DFT results

| Crystal | Functional | Transition-state Co–C bond length for the bond being broken [Å] | Magnitude of the imaginary frequency at the transition state in the rigid-slab approximation [cm^-1] | Bader charge on the adsorbate in the transition state (net) [e] | ZPE difference between transition state and initial state [eV] |
|---|---|---|---|---|---|
| Co(CH₂CHCH)* → Co* + CH₂CHCH* on the Co/Si-terminated CoSi(100) surface | rev-vdW-DF2 | 2.48 | 64 | -1.02 | -0.07 |
| splitting of Co(CO)₃(NO)* into Co(CO)₂(NO)* + CO* on the mixed aluminum/cobalt-terminated CoAl(110) surface | rev-vdW-DF2 | 1.95 | 55 | -1.54 | 0.03 |
| the reaction Co(CO)3* → Co(CO)2* + CO* on Co/Si-terminated CoSi2(110) | rev-vdW-DF2 | 2.16 | 95 | -0.33 | -0.02 |